Crystal; Space group; Theory; Theoretical offset of the lowest direct gap above the band gap from the TASK meta-GGA [eV]
trigonal Cd₂LiBr₂Cl₃; P3m1; TASK; 0.13
Ag2HgBr4; I-4; TASK; 0.00
triclinic LiWO₆P; P1; TASK; 0.18
YAg3(CN)6; R-3m; TASK; 0.06
tetragonal cerium(IV) silicate; I4₁/amd; TASK; 0.04
orthorhombic Zn₂NBr; Pna2₁; TASK; 0.00
Rb2CaSnF6; R-3; TASK; 0.00
trigonal barium zincate; P3₁21; TASK; 0.02
Be(OH)2; P212121; TASK; 0.00
Sr3(SeO3)2Cl2; C2; TASK; 0.00
LiGaSiTe4; I-4; TASK; 0.45
tetragonal ZnMgSi₂As₄; I4̄; TASK; 0.00